With DFT (PBEsol), we obtain for CuNb2Sb3 in P-4m2, tetragonal an elastic constant C33 of 247.1 GPa, an elastic constant C44 of 86.85 GPa, a Hill-averaged Poisson ratio of 0.246, a longitudinal sound speed in the polycrystalline material of 5.273 km s⁻¹, an isotropic aggregate V_S of 3.059 km s⁻¹ and a Θ_D (elastic) of 376.7 K.